DFT results

[rev-vdW-DF2//r2SCAN+rVV10] Cl adsorbed on clean Rh(111), coverage 5.4 nm⁻², reaction Cl(g) → Cl(surface), in-plane supercell area: 0.75 nm2 (remark: r2SCAN+rVV10 missed its lab check; r2SCAN+rVV10's magnetism here may be an artefact): average ΔE of reaction over the coverage range from zero to the present coverage = -3.52 eV
[PBEsol] H/Si(111) at 1 ML coverage (one H atop each surface Si), band of the antisymmetric C-H stretch of CH3 bonded to Si (6 modes per cell) at the reacting site after the step Si-H* + SiMe3(NMe2) → Si-SiMe3* + HNMe2, slab model with a cell area of 1.2 nm² (remark: not checked against measurements; the product may have lower forms): IR intensity per cell with the field normal to the surface = 8.0 km/mol
[RPBE//r2SCAN+rVV10] amorphous SiO₂ with a surface OH density of 4.1 nm⁻², etch step (*O)2SiF2 + SF4(g) → (*O)SiF3 + *OSF3 (SF4 breaking the Si-O back bond; once the site has reacted with 1 HF), at the silicon atom that originally has 1.57 and 1.58 Å Si-F bonds and 1.59 and 1.61 Å Si-O bonds, losing the 1.61 Å bond, 1.45 nm² per cell (remark: r2SCAN+rVV10 missed its lab check on barriers; a higher saddle may lie on the way; a lower path may exist; one patch of a glass that a learned potential made; one site of one small amorphous model; the surface is metastable, as it has a lower form): activation energy from the adsorbed state = 1.15 eV, barrier height relative to the separated reactants = 1.17 eV, ΔE‡_rev = 0.89 eV
[r2SCAN] amorphous ternary oxide containing indium and zinc in a mole ratio of 1 to 2, O atom (bonded to 1 In and 3 Zn; 3.42 Å from the defect) at an O vacancy holding one H (charge +1; as H on metal; the missing O was bonded to 3 Zn; nearest metals Zn at 1.7 Å, Zn at 1.8 Å, Zn at 2.7 Å, Zn at 2.9 Å and Zn at 3.2 Å) (remark: not checked against measurements; a learned potential made the glass; without the cell's charged background, about 0.2 eV higher per unit of positive charge; with the core hole its sign may differ): initial-state contribution to the O 1s binding energy shift from the average over O atoms in the defect-free film = 0.29 eV, initial-state ΔBE(O 1s) vs. the same atom without the defect = -0.01 eV
[rev-vdW-DF2] solid Rh(C8H13O3)3 (C8H13O3 has SMILES CC([O-])=CC(=O)OC(C)(C)C), molecular crystal, space group P21/c, 4 formula units per primitive cell, hypothetical packing copied from the Fe analogue: mean r(Rh–O) = 2.008 Å, shortest H···H contact between neighboring molecules = 2.02 Å, shortest intermolecular d(O···H) = 2.48 Å, shortest intermolecular d(C···H) = 2.76 Å
[r2SCAN] cubic MgO [#225], Rh_Mg, energetically preferred configuration in each charge state (remark: the supercell may bias an open shell's anisotropy; not checked against measurements): lowest eigenvalue of the elastic dipole tensor in charge state 0 (positive for lattice expansion) = 1.6 eV, intermediate eigenvalue of the elastic dipole tensor in charge state 0 (positive for lattice expansion) = 1.6 eV, largest eigenvalue of the defect force-dipole tensor at charge 0 (positive when the defect expands the lattice) = 9.3 eV
[r2SCAN] amorphous 1:2:1 indium-gallium-zinc oxide, O atom (bonded to 1 In, 1 Ga and 2 Zn; 3.82 Å from the defect) at interstitial H (charge +1; as a hydroxyl; nearest metals Zn at 2.2 Å, Zn at 2.6 Å, Ga at 2.7 Å, Ga at 2.8 Å and In at 2.9 Å) (remark: not checked against measurements; a learned potential made the glass; without the cell's charged background, about 0.2 eV higher per unit of positive charge; with the core hole its sign may differ): initial-state contribution to the O 1s binding energy shift from the average over O atoms in the defect-free film = -0.28 eV, initial-state ΔBE(O 1s) vs. the same atom without the defect = 0.20 eV
[PW6B95-D3(BJ)//ωB97X-D3(BJ)] reaction of TiHBr₃ with H₂ to form TiH₂Br₂ and HBr in the gas phase (remark: the same calculation in ωB97M-V missed its lab check on transition metals' reaction enthalpies): ΔrH(298 K) = 190.5 kJ mol⁻¹
[LAK on r2SCAN geometries] amorphous ternary oxide containing gallium and zinc in a mole ratio of 2 to 1, Zn atom (bonded to 4 O; 2.98 Å from the defect) at interstitial H (charge -1; as H on metal; nearest metals Ga at 1.6 Å, Zn at 1.8 Å, Zn at 3.0 Å, Ga at 3.4 Å and Ga at 3.4 Å) (remark: such values missed their lab check; a learned potential made the glass; usually not the lowest form at this charge): ⁶⁷Zn quadrupole coupling constant (C_Q) = 19.4 MHz
[r2SCAN] cubic Ir [#225], Rh in solid solution (remark: this method missed its lab check on differences between solutes): equilibrium vacancy-mechanism diffusion activation energy Q, measured from its lowest-energy site = 4.30 eV
[PBEsol on r2SCAN geometries] cubic CZr [#225], In_Zr, chemical-potential range limited by precipitation of the pure elements or by vacancies forming spontaneously, without other compounds as competing phases (remark: not checked against measurements): solution energy of In under Zr-rich conditions, relative to bulk In = 5.19 eV, solution energy of In under C-rich conditions, relative to bulk In = 4.22 eV
[PBEsol on rescaled r2SCAN geometries] tetragonal NW₂ [#141], freestanding nanowire (growth direction [110], diameter 0.55 nm), 12 atoms per unit cell, composition W₈N₄ (remark: not checked against measurements; partly reconstructed from the ideal cut): excess energy with respect to bulk at 0 K = 1.611 eV atom⁻¹, surface excess energy based on nominal area at 0 K = 2.97 J m-2